* CNI in R3m: r²SCAN+D3 lattice energy 66.4 kJ/mol, lattice energy without the dispersion term 45.8 kJ/mol